compound	space group	case	theory	result	expt.
VTe2	P63mc	-	rVV10+SOC	density of states within about 0.2 eV of the Fermi energy 0.899 states/eV per atom; maximum local spin moment 1.299 μB; highest atom-resolved orbital moment mL in absolute value 0.039 μB	-
Lu4PAsBiSb	P2/m	fixed Sc4PAsBiSb cell	DFT-HSE06	density of states within about 0.2 eV of the Fermi energy 0.112 states/eV per atom	-
Mg2ScAg	P4mm	on the lattice of Mg2ScCu	SCAN+rVV10	density of states within about 0.2 eV of the Fermi energy 0.510 states/eV per atom; average Fermi velocity 6.173 10⁵ m/s	-
TaV2Ge6	C222	-	vdW-DF3-opt1	density of states within about 0.2 eV of the Fermi energy 0.514 states/eV per atom	-
Ti2PdZn	I4/mmm	-	DFT-r2SCAN	density of states within about 0.2 eV of the Fermi energy 1.122 states/eV per atom; average Fermi velocity 3.790 10⁵ m/s; Drude ħω_p (rms average over x, y and z) 5.862 eV; ħω_p,ab 6.048 eV; c-axis unscreened plasma energy 5.469 eV; direction-averaged ρλ 6.348 10⁻¹⁶ Ω m²	-
Nb2TiSiC4	P3m1	+0.8% uniaxial strain along [11-20]	DFT (LDA)	density of states within about 0.2 eV of the Fermi energy 0.462 states/eV per atom	-
HfSnS2Se2	Cm	ε_[001] = -4.5%, uniaxial	r2SCAN+D3(BJ)	density of states within about 0.2 eV of the Fermi energy 0.057 states/eV per atom; strain energy 15.86 meV atom⁻¹; uniaxial stress (+ tensile, − compressive) -4.648 GPa	-
CoPd2In2	P3m1	-	DFT-PBEsol	density of states within about 0.2 eV of the Fermi energy 0.853 states/eV per atom; spin polarisation in the vicinity of the Fermi level -42.29 %; maximum local spin moment 1.173 μB	-
CuHfSn	P63mc	on the lattice of CuTiSn	DFT-r2SCAN	density of states within about 0.2 eV of the Fermi energy 0.282 states/eV per atom; Drude ħω_p (rms average over x, y and z) 3.461 eV; ħω_p,ab 2.312 eV; c-axis unscreened plasma energy 5.025 eV; direction-averaged ρλ 22.33 10⁻¹⁶ Ω m²; basal-plane ρλ 46.16 10⁻¹⁶ Ω m²	-
L12 FePd3	-	biaxially strained by +4.5% in the (110) plane	WC	density of states within about 0.2 eV of the Fermi energy 0.913 states/eV per atom; average Fermi velocity 2.922 10⁵ m/s; spin polarisation in the vicinity of the Fermi level -48.59 %; maximum local spin moment 3.360 μB	unstrained FePd3 (AuCu3 type, Pm-3m): ordered moment 2.73 μB (for Fe, literature value, atomic order possibly incomplete)
BaSrAu2	P4/mmm	-	LAK	density of states within about 0.2 eV of the Fermi energy 0.800 states/eV per atom	-
hexagonal Ni3Sn	-	-	DFT-r2SCAN	density of states within about 0.2 eV of the Fermi energy 0.567 states/eV per atom	-
CuIn	P-1	fixed AuIn cell	DFT-PBEsol	density of states within about 0.2 eV of the Fermi energy 0.339 states/eV per atom; average Fermi velocity 9.691 10⁵ m/s; Drude ħω_p (rms average over x, y and z) 7.178 eV; direction-averaged ρλ 10.85 10⁻¹⁶ Ω m²	-
CuAl3	Pm-3m	fixed TiAl3 cell	DFT-r2SCAN	density of states within about 0.2 eV of the Fermi energy 0.346 states/eV per atom; average Fermi velocity 12.66 10⁵ m/s; Drude ħω_p (rms average over x, y and z) 10.58 eV; direction-averaged ρλ 6.258 10⁻¹⁶ Ω m²	-
In2AlGaSe4	I-42m	-	DFT-PBEsol	density of states within about 0.2 eV of the Fermi energy 0.057 states/eV per atom	-
NbMoCu	P4/nmm	-	DFT-r2SCAN	density of states within about 0.2 eV of the Fermi energy 0.753 states/eV per atom	-